First-principles data

an isolated pair of neutral O and F atoms, lowest electronic state found, spin-unrestricted
functional: scalar-relativistic r²SCAN
remark: the basis may hold a barely bound electron too tightly
⟨S^2⟩ at 0.7 Å separation: 0.80

IrF3 adsorbed on Si-terminated IrSi(011) (axes b < a < c)
functional: detailed balance with unit sticking on r²SCAN+rVV10//rev-vdW-DF2
remark: the same calculation in rev-vdW-DF2 missed its lab check on binding energies; some starts fell apart, so it may be short-lived
desorption rate constant at 200 °C, log10(k/s⁻¹): -39.3
desorption rate constant at 300 °C, log10(k/s⁻¹): -29.3
desorption rate constant at 400 °C, log10(k/s⁻¹): -22.3

cubic HfN [#225], N-site Co
functional: optB86b-vdW on r²SCAN geometries
remark: not checked against measurements
defect formation energy of dissolved Co, chemical potentials set by bulk Co and N2: 5.16 eV

TaSi2 [P6222], Ru migration by the interstitial mechanism
functional: r²SCAN
QTAIM charge of Ru in the ground-state configuration: -2.52 e
μ(Ru) in the lowest-energy state: 0.0 μ_B
ground-state relaxation volume: 21.6 Å^3
shortest Ru-Si distance in the lowest-energy state: 2.19 Å
shortest Ru-Ta distance in the lowest-energy state: 2.73 Å

4H-SiC [P63mc], Al on Si's site next to interstitial O, 4H polytype, charge -1, on the Si site with 4 C at 1.88 to 1.89 Å, atom: Si with 1 O at 1.60 Å and 3 C at 1.83 to 1.84 Å, 1.6 Å from the defect
functional: PBEsol ΔSCF on r²SCAN geometries
remark: such values missed their lab check; the frozen core may make Si's shifts 10 to 20% too large
Si 2p core-level shift relative to the same site in the perfect crystal: -0.36 eV
ΔEB(Si 2p) relative to the perfect-crystal Si site average: -0.34 eV

gaseous PtCl2
functional: PBE0-D3(BJ)
remark: spin-orbit coupling is treated only roughly
relative energy of the broken-symmetry singlet (triplet = 0): 25.1 kJ mol⁻¹

the gas-phase reaction Zr(SiMe3)4 → Zr(SiMe3)3 + SiMe3
functional: ωB97M-V//PBE0-D3(BJ)
remark: not checked against measurements
BDE_298: 235.1 kJ mol⁻¹
Gibbs free energy of reaction at 298 K and 1 bar: 181 kJ mol⁻¹
Gibbs free energy of reaction at 500 K and 1 bar: 139 kJ mol⁻¹
Gibbs free energy of reaction at 700 K and 1 bar: 98 kJ mol⁻¹

interstitial oxygen in low-density amorphous InGaZnO4 (5.24 g/cm³), site with a peroxide configuration at q = 0, O–Ga and O–Zn bonds of 1.89 and 2.11 Å on one O and 1.93 and 2.18 Å on the other, respectively
functional: HSE06
remark: a learned potential made the glass; not checked against measurements, and a related check on crystals missed; one site in one model
E(0/2−) - E_VBM: 1.40 eV

gas-phase dissociative electron attachment e⁻ + SnF4(PMe3) → SnF3(PMe3) + F⁻
functional: PBE0-D3(BJ)//ωB97X-D3(BJ)
remark: not checked against measurements
0 K thermochemical limit for the reaction: 1.51 eV

homogeneous gas-phase protolytic reaction between MoOF4 and HI producing MoOF3I and HF
functional: PW6B95-D3(BJ)//ωB97X-D3(BJ)
remark: the same calculation in ωB97M-V missed its lab check on activation energies; part of the path wasn't followed, so the barrier may be higher
ΔH‡(298 K) relative to separated reactants on the singlet surface: 55.5 kJ mol⁻¹

a-InGaO (In:Ga = 1:2), O atom (bonded to 3 In; to 3 In and 1 Ga without the defect; 2.98 Å from the defect) at an O vacancy holding two H (charge +2; as one H on metal and a hydroxyl; the missing O was bonded to 1 In and 2 Ga; nearest metals Ga at 1.8 Å, In at 2.1 Å, Ga at 2.2 Å, In at 3.3 Å and Ga at 3.6 Å)
functional: LAK on r²SCAN geometries
remark: such values missed their lab check; a learned potential made the glass; the structure isn't a minimum in HSE06
C_Q(¹⁷O): -2.18 MHz

a-HfO2 (6.7 OH/nm²), full inhibitor layer of pinacolborane (bound by HBpin + H* → BC6H12O2* + H2), inhibitor coverage 3.3 nm⁻² (molecules), 1.19 nm² cell
functional: optB88-vdW//r²SCAN+rVV10
remark: r2SCAN+rVV10 missed its lab check on layers' densities and losses; one patch of a glass that a learned potential made; sensitive to the site; the full layer is bonded otherwise than a lone molecule
mean energy of reaction per molecule: -1.63 eV
ΔE for re-adding the most weakly bound molecule to the layer: -1.27 eV